DFT results

We ran TASK on r2SCAN geometries on Ge (Fd-3m) with Sb on 0.463% of the Ge sites (2.0×10²⁰ cm⁻³) (periodic array of neutral dopants, at the undoped r2SCAN lattice, no spin-orbit coupling, conduction band edge taken at L) (remark: not checked against measurements) and found that its Γ-valley offset from the conduction band edge in the undoped material is -0.077 eV, its doping-induced change in the conduction valley offset EΓ − Ec is 0.009 eV, its EΔ − E_CBM (undoped, valley at k = 0.81 kX) is 0.439 eV and its doped-minus-undoped energy of the conduction valley at fraction 0.81 along Γ–X, each referenced to its own band edge is -0.009 eV.
We ran DFT (r2SCAN) on c-Ge (Fd-3m) at a substitutional Te doping level of 3.4×10²⁰ cm⁻³ (atomic fraction 0.781%) (periodic array of neutral dopants, at the undoped r2SCAN lattice, no spin-orbit coupling, conduction band edge taken at L) (remark: not checked against measurements; its carriers are neither clearly free nor bound) and found that its Γ-valley offset from the conduction band edge in the undoped material is -0.062 eV, its doping-induced change in the conduction valley offset EΓ − Ec is 0.024 eV, its EΔ − E_CBM (undoped, valley at k = 0.81 kX) is 0.346 eV and its doped-minus-undoped energy of the conduction valley at fraction 0.81 along Γ–X, each referenced to its own band edge is -0.051 eV.
We ran LAK on r2SCAN geometries on Ge (Fd-3m) with B on 0.781% of the Ge sites (3.4×10²⁰ cm⁻³) (periodic array of neutral dopants, at the undoped r2SCAN lattice, no spin-orbit coupling, conduction band edge taken at L) (remark: not checked against measurements) and found that its Γ-valley offset from the conduction band edge in the undoped material is 0.032 eV, its doping-induced change in the conduction valley offset EΓ − Ec is -0.006 eV, its EΔ − E_CBM (undoped, valley at k = 0.81 kX) is 0.300 eV and its doped-minus-undoped energy of the conduction valley at fraction 0.81 along Γ–X, each referenced to its own band edge is 0.009 eV.
When germanium (space group Fd-3m) with a substitutional bismuth concentration of 1.4×10²¹ atoms/cm³ (3.12 at.%) (periodic array of neutral dopants, at the undoped r2SCAN lattice, no spin-orbit coupling, conduction band edge taken at L) is calculated with DFT (r2SCAN) (remark: not checked against measurements), the Γ-valley offset from the conduction band edge in the undoped material is -0.062 eV, the doping-induced change in the conduction valley offset EΓ − Ec is 0.017 eV, the EΔ − E_CBM (undoped, valley at k = 0.81 kX) is 0.346 eV and the doped-minus-undoped energy of the conduction valley at fraction 0.81 along Γ–X, each referenced to its own band edge is -0.024 eV.
When Ge (Fd-3m) with Tl on 3.12% of the Ge sites (1.4×10²¹ cm⁻³) (periodic array of neutral dopants, at the undoped r2SCAN lattice, no spin-orbit coupling, conduction band edge taken at L) is calculated with LAK on r2SCAN geometries (remark: not checked against measurements), the Γ-valley offset from the conduction band edge in the undoped material is 0.032 eV, the doping-induced change in the conduction valley offset EΓ − Ec is -0.020 eV, the EΔ − E_CBM (undoped, valley at k = 0.81 kX) is 0.301 eV and the doped-minus-undoped energy of the conduction valley at fraction 0.81 along Γ–X, each referenced to its own band edge is 0.007 eV.
We ran TASK on r2SCAN geometries on c-Ge (Fd-3m) at a substitutional N doping level of 2.0×10²⁰ cm⁻³ (atomic fraction 0.463%) (periodic array of neutral dopants, at the undoped r2SCAN lattice, no spin-orbit coupling, conduction band edge taken at L) (remark: not checked against measurements) and found that its Γ-valley offset from the conduction band edge in the undoped material is -0.077 eV, its doping-induced change in the conduction valley offset EΓ − Ec is 0.083 eV, its EΔ − E_CBM (undoped, valley at k = 0.81 kX) is 0.439 eV and its doped-minus-undoped energy of the conduction valley at fraction 0.81 along Γ–X, each referenced to its own band edge is -0.054 eV.
When c-Ge (Fd-3m) at a substitutional Pb doping level of 6.8×10²⁰ cm⁻³ (atomic fraction 1.56%) (periodic array of neutral dopants, at the undoped r2SCAN lattice, no spin-orbit coupling, conduction band edge taken at L) is calculated with HSE06 on r2SCAN geometries (remark: not checked against measurements), the Γ-valley offset from the conduction band edge in the undoped material is -0.042 eV, the doping-induced change in the conduction valley offset EΓ − Ec is 0.010 eV, the EΔ − E_CBM (undoped, valley at k = 0.81 kX) is 0.322 eV and the doped-minus-undoped energy of the conduction valley at fraction 0.81 along Γ–X, each referenced to its own band edge is -0.006 eV.
When c-Ge (Fd-3m) at a substitutional Te doping level of 8.1×10²⁰ cm⁻³ (atomic fraction 1.85%) (periodic array of neutral dopants, at the undoped r2SCAN lattice, no spin-orbit coupling, conduction band edge taken at L) is calculated with DFT (r2SCAN) (remark: not checked against measurements), the Γ-valley offset from the conduction band edge in the undoped material is -0.062 eV, the doping-induced change in the conduction valley offset EΓ − Ec is 0.138 eV, the EΔ − E_CBM (undoped, valley at k = 0.81 kX) is 0.346 eV and the doped-minus-undoped energy of the conduction valley at fraction 0.81 along Γ–X, each referenced to its own band edge is 0.038 eV.
We ran HSE06 on r2SCAN geometries on c-Ge (Fd-3m) at a substitutional C doping level of 8.1×10²⁰ cm⁻³ (atomic fraction 1.85%) (periodic array of neutral dopants, at the undoped r2SCAN lattice, no spin-orbit coupling, conduction band edge taken at L) (remark: not checked against measurements; the doped cell is a semimetal) and found that its Γ-valley offset from the conduction band edge in the undoped material is -0.035 eV, its EΔ − E_CBM (undoped, valley at k = 0.81 kX) is 0.318 eV and its doped-minus-undoped energy of the conduction valley at fraction 0.81 along Γ–X, each referenced to its own band edge is 0.167 eV.
We ran DFT (r2SCAN) on c-Ge (Fd-3m) at a substitutional As doping level of 3.4×10²⁰ cm⁻³ (atomic fraction 0.781%) (periodic array of neutral dopants, at the undoped r2SCAN lattice, no spin-orbit coupling, conduction band edge taken at L) (remark: not checked against measurements) and found that its Γ-valley offset from the conduction band edge in the undoped material is -0.062 eV, its doping-induced change in the conduction valley offset EΓ − Ec is -0.017 eV, its EΔ − E_CBM (undoped, valley at k = 0.81 kX) is 0.346 eV and its doped-minus-undoped energy of the conduction valley at fraction 0.81 along Γ–X, each referenced to its own band edge is 0.006 eV.
We ran DFT (r2SCAN) on c-Ge (Fd-3m) at a substitutional Sn doping level of 3.4×10²⁰ cm⁻³ (atomic fraction 0.781%) (periodic array of neutral dopants, at the undoped r2SCAN lattice, no spin-orbit coupling, conduction band edge taken at L) (remark: not checked against measurements) and found that its Γ-valley offset from the conduction band edge in the undoped material is -0.062 eV, its doping-induced change in the conduction valley offset EΓ − Ec is 0.007 eV, its EΔ − E_CBM (undoped, valley at k = 0.81 kX) is 0.346 eV and its doped-minus-undoped energy of the conduction valley at fraction 0.81 along Γ–X, each referenced to its own band edge is -0.007 eV.
When c-Ge (Fd-3m) at a substitutional Tl doping level of 6.8×10²⁰ cm⁻³ (atomic fraction 1.56%) (periodic array of neutral dopants, at the undoped r2SCAN lattice, no spin-orbit coupling, conduction band edge taken at L) is calculated with DFT (r2SCAN) (remark: not checked against measurements), the Γ-valley offset from the conduction band edge in the undoped material is -0.062 eV, the doping-induced change in the conduction valley offset EΓ − Ec is 0.003 eV, the EΔ − E_CBM (undoped, valley at k = 0.81 kX) is 0.346 eV and the doped-minus-undoped energy of the conduction valley at fraction 0.81 along Γ–X, each referenced to its own band edge is -0.003 eV.
When germanium (space group Fd-3m) with a substitutional lead concentration of 1.4×10²¹ atoms/cm³ (3.12 at.%) (periodic array of neutral dopants, at the undoped r2SCAN lattice, no spin-orbit coupling, conduction band edge taken at L) is calculated with TASK on r2SCAN geometries (remark: not checked against measurements), the Γ-valley offset from the conduction band edge in the undoped material is -0.077 eV, the doping-induced change in the conduction valley offset EΓ − Ec is 0.019 eV, the EΔ − E_CBM (undoped, valley at k = 0.81 kX) is 0.439 eV and the doped-minus-undoped energy of the conduction valley at fraction 0.81 along Γ–X, each referenced to its own band edge is -0.003 eV.
We ran DFT (r2SCAN) on c-Ge (Fd-3m) at a substitutional N doping level of 6.8×10²⁰ cm⁻³ (atomic fraction 1.56%) (periodic array of neutral dopants, at the undoped r2SCAN lattice, no spin-orbit coupling, conduction band edge taken at L) (remark: not checked against measurements) and found that its Γ-valley offset from the conduction band edge in the undoped material is -0.061 eV and its EΔ − E_CBM (undoped, valley at k = 0.81 kX) is 0.346 eV.
When germanium (space group Fd-3m) with a substitutional arsenic concentration of 1.4×10²¹ atoms/cm³ (3.12 at.%) (periodic array of neutral dopants, at the undoped r2SCAN lattice, no spin-orbit coupling, conduction band edge taken at L) is calculated with DFT (r2SCAN) (remark: not checked against measurements), the Γ-valley offset from the conduction band edge in the undoped material is -0.062 eV, the doping-induced change in the conduction valley offset EΓ − Ec is -0.112 eV, the EΔ − E_CBM (undoped, valley at k = 0.81 kX) is 0.346 eV and the doped-minus-undoped energy of the conduction valley at fraction 0.81 along Γ–X, each referenced to its own band edge is 0.018 eV.
When c-Ge (Fd-3m) at a substitutional B doping level of 8.1×10²⁰ cm⁻³ (atomic fraction 1.85%) (periodic array of neutral dopants, at the undoped r2SCAN lattice, no spin-orbit coupling, conduction band edge taken at L) is calculated with TASK on r2SCAN geometries (remark: not checked against measurements), the Γ-valley offset from the conduction band edge in the undoped material is -0.077 eV, the doping-induced change in the conduction valley offset EΓ − Ec is -0.004 eV, the EΔ − E_CBM (undoped, valley at k = 0.81 kX) is 0.439 eV and the doped-minus-undoped energy of the conduction valley at fraction 0.81 along Γ–X, each referenced to its own band edge is 0.006 eV.
We ran LAK on r2SCAN geometries on germanium (space group Fd-3m) with a substitutional carbon concentration of 1.4×10²¹ atoms/cm³ (3.12 at.%) (periodic array of neutral dopants, at the undoped r2SCAN lattice, no spin-orbit coupling, conduction band edge taken at L) (remark: not checked against measurements) and found that its Γ-valley offset from the conduction band edge in the undoped material is 0.032 eV, its doping-induced change in the conduction valley offset EΓ − Ec is -0.421 eV, its EΔ − E_CBM (undoped, valley at k = 0.81 kX) is 0.301 eV and its doped-minus-undoped energy of the conduction valley at fraction 0.81 along Γ–X, each referenced to its own band edge is 0.119 eV.